Within r2SCAN meta-GGA, Y<sub>3</sub>Ag<sub>3</sub>SnS<sub>8</sub> (R-3m) is found to have an electrons per atom (filled shells, Ag 4d) of 9.9, a band centre from the valence band top (filled shells, Ag 4d) of -2.82 eV, an electrons per atom (filled shells, Y 4d) of 1.7, an electrons per atom (filled shells, Sn 5s) of 1.2, a band centre from the valence band top (filled shells, Sn 5s) of -8.14 eV and an electrons per atom (filled shells, Sn 5p) of 1.9.